[rev-vdW-DF2//r2SCAN+rVV10] amorphous HfO₂ slab with a surface OH density of 6.7 nm⁻² after a single ligand exchange between Mo(NMe2)4 and O-H* giving O-Mo(NMe2)3* and Me2NH, H2 adsorbed, 1.19 nm² cell (remark: not checked against measurements; one patch of a glass that a learned potential made; the precursor's own reaction is doubtful): molecular E_ads, negative for exothermic adsorption = -0.09 eV
[transition-state theory on rev-vdW-DF2//r2SCAN+rVV10] W (110), bare, reaction PC8H19O3* → C8H18 + PHO3* at a full inhibitor layer of octylphosphonic acid (bound by OctPO3H2 → PC8H18O3* + ½ H2; 5.4 per nm²), 1.48 nm² cell (remark: r2SCAN+rVV10 missed its lab check on layers' densities and losses; with estimated vibrations): log10(kf/s⁻¹) at 250 °C = -4.0
[transition-state theory on optB88-vdW//r2SCAN+rVV10] Cu (111), bare, reaction HfCp2Me2 → HfC11H13* + CH3* (HfCp2Me2 = bis(cyclopentadienyl)dimethylhafnium) at a full inhibitor layer of acetic acid (bound by AcOH → C2H3O2* + ½ H2; 6.7 per nm²), less one molecule per cell,, 1.48 nm² cell, gas at 10 Pa (remark: not checked against measurements; an unconfirmed saddle; the inhibitors move aside, over an unknown barrier; with estimated vibrations): log10 of the net rate per site in s⁻¹ at 150 °C, ignoring competing reactions = -14.7, log10 of the net rate per site in s⁻¹ at 250 °C, ignoring competing reactions = -12.3, log10 of the net rate per site in s⁻¹ at 350 °C, ignoring competing reactions = -10.6
[HSE06-D3(BJ)//r2SCAN+rVV10] amorphous SiO2 with 4.1 OH per nm², tris(methylcyclopentadienyl)yttrium adsorbed on a full inhibitor layer of (dimethylamino)trimethylsilane (bound by SiMe3(NMe2) + H* → SiC3H9* + C2H7N; 2.8 per nm²), less one molecule per cell,, 1.45 nm² cell (remark: not checked against measurements; one patch of a glass that a learned potential made; the slab has a lower form): molecular E_ads, negative for exothermic adsorption = -1.03 eV
[transition-state theory on r2SCAN+rVV10] Ru (0001), bare, reaction [C8H20NSi]* + HfCp(NMe2)3 → NMe2* + [C8H20NSi]Hf(C5H5)(NMe2)2* (HfCp(NMe2)3 = (cyclopentadienyl)tris(dimethylamido)hafnium) at a full inhibitor layer of butyl(dimethylamino)dimethylsilane (bound by SiMe2(nBu)(NMe2) → SiC8H20N* + ½ H2; 1.9 per nm²), 1.57 nm² cell, gas at 10 Pa (remark: not checked against measurements; from a constrained structure, not a true saddle; with estimated vibrations): lg(A/s⁻¹) for the forward reaction of the adsorbed reactant, T = 250 °C = 8.4, log10[k(250 °C)/s⁻¹] for the adsorbed precursor state reacting = -18.1
[transition-state theory on rev-vdW-DF2//r2SCAN+rVV10] TiN(111), with a full layer of O in the places of the next N, and H on one O in three, carrying the product of O-H* + CoCp(CO)2 → O-Co(CO)2* + CpH, reaction Co(CO)2* + H2 → Co(CO)(H2)* + CO, 0.93 nm² cell, gas at 10 Pa (remark: not checked against measurements; includes a rearrangement of the surface; the precursor's own reaction is doubtful): log10 of the net rate per site in s⁻¹ at 150 °C, ignoring competing reactions = -8.2, log10 of the net rate per site in s⁻¹ at 250 °C, ignoring competing reactions = -6.1, log10 of the net rate per site in s⁻¹ at 350 °C, ignoring competing reactions = -4.7, log10 of the net rate per site in s⁻¹ at 450 °C, ignoring competing reactions = -3.6
[r2SCAN+rVV10] a-Al₂O₃ slab with 7.2 surface OH per nm², reaction O-H* + MoO2(acac)2 → O-MoO2(acac)* + Hacac (MoO2(acac)2 = bis(acetylacetonato)dioxomolybdenum) at a full inhibitor layer of bis(dimethylamino)dimethylsilane (bound by SiMe2(NMe2)2 + H* → SiC4H12N* + C2H7N; 1.8 per nm²), 1.11 nm² cell (remark: not checked against measurements; a higher saddle may lie on the way; an unconfirmed saddle; one patch of a glass that a learned potential made; the slab has a lower form): transition-state energy referenced to the reactants at infinite separation = 0.02 eV
[rev-vdW-DF2//r2SCAN+rVV10] native oxide of molybdenum, modeled as amorphous MoO₃ with 4.1 OH per nm², reaction O-H* + HfCl4 → O-HfCl3* + HCl at a full inhibitor layer of bis(dimethylamino)dimethylsilane (bound by SiMe2(NMe2)2 + H* → SiC4H12N* + C2H7N; 2.0 per nm²), 1.46 nm² cell (remark: not checked against measurements; from a constrained structure, not a true saddle; one patch of a glass that a learned potential made; the products lie above the transition state; the top may be a constrained point on the way into the layer): transition-state energy referenced to the reactants at infinite separation = -0.59 eV, shift of the transition-state energy by the inhibitor, inhibited less uninhibited surface, each at its best site = -0.10 eV
[transition-state theory on rev-vdW-DF2//r2SCAN+rVV10] β-Si₃N₄(0001) with Si-H and NH surface densities of 6.0 and 6.0 nm⁻², reaction Si-H* + Hf(NMe2)4 → Si-NMe2* + HfH(NMe2)3 (Hf(NMe2)4 = tetrakis(dimethylamido)hafnium), 1.50 nm² cell, gas at 10 Pa (remark: this method missed its lab check on sticking probabilities; with estimated vibrations): log10 of the net rate per site in s⁻¹ at 150 °C, ignoring competing reactions = -15.8, log10 of the net rate per site in s⁻¹ at 250 °C, ignoring competing reactions = -14.2, log10 of the net rate per site in s⁻¹ at 350 °C, ignoring competing reactions = -13.0, log10 of the net rate per site in s⁻¹ at 450 °C, ignoring competing reactions = -12.2
[transition-state theory on optB88-vdW//r2SCAN+rVV10] bare Mo(110), reaction [O]* + Mo(cht)(CO)3 → [O]Mo(cht)(CO)2* + CO (Mo(cht)(CO)3 = tricarbonyl(cycloheptatriene)molybdenum) at a full inhibitor layer of acetic acid (bound by AcOH → C2H3O* + O* + ½ H2; 3.9 per nm²), 1.54 nm² cell, gas at 10 Pa (remark: not checked against measurements; a spectator ligand has slipped on or left its metal; from a constrained structure, not a true saddle; with estimated vibrations): log10 of the net rate per site in s⁻¹ at 150 °C, ignoring competing reactions = -9.2, log10 of the net rate per site in s⁻¹ at 250 °C, ignoring competing reactions = -8.0, log10 of the net rate per site in s⁻¹ at 350 °C, ignoring competing reactions = -7.4
[transition-state theory on HSE06-D3(BJ)//r2SCAN+rVV10] Si(100)-(2×1) surface with one NH₂ and one H per dimer and all NH₂ groups aligned on one side of the row, reaction N-H* + MoOCl4 → N-MoOCl3* + HCl, 1.18 nm² cell, gas at 10 Pa (remark: r2SCAN+rVV10 missed its lab check on sticking probabilities; an electron probably moves on adsorption; the adsorbed by-product has given its proton to another atom; the path was followed in a higher electronic state): log10 of the net rate per site in s⁻¹ at 150 °C, ignoring competing reactions = 1.8, log10 of the net rate per site in s⁻¹ at 250 °C, ignoring competing reactions = 3.6, log10 of the net rate per site in s⁻¹ at 350 °C, ignoring competing reactions = 4.0, log10 of the net rate per site in s⁻¹ at 450 °C, ignoring competing reactions = 3.7
[rev-vdW-DF2//r2SCAN+rVV10] Co (0001), bare, tricarbonyl(trimethylenemethane)ruthenium adsorbed on a full inhibitor layer of butanal (bound by butanal → C4H7O* + ½ H2; 6.1 per nm²), less one molecule per cell,, 1.47 nm² cell (remark: not checked against measurements; the reference layer relaxed to a lower form): molecular E_ads, negative for exothermic adsorption = -0.32 eV